Q: What does rev-vdW-DF2 on r2SCAN+rVV10 geometries give for one Ar atom in amorphous Na2Si2O5 (at one cell's bottleneck, in a ring of 2 Na, 4 Si and 6 O atoms, centred 2.14 Å from the nearest atom of the undisturbed glass, closest contact Ar to O 2.58 Å) (remark: not checked against measurements; a learned potential made the glass)?
A: The percolation barrier for permeation through the glass, measured from the free gas is 1.88 eV and the migration barrier from the lowest-energy site to the highest saddle point on the most favorable path through the glass is 2.04 eV.

Task: estimate the r2SCAN on r2SCAN+rVV10 geometries result for one Ne atom in glassy Al₂SiO₅ (at one cell's bottleneck, in a ring of 4 Al, 2 Si and 6 O atoms, centred 1.43 Å from the nearest atom of the undisturbed glass, closest contact Ne to O 2.23 Å) (remark: not checked against measurements; a learned potential made the glass).
Answer: percolation barrier for permeation through the glass, measured from the free gas 1.99 eV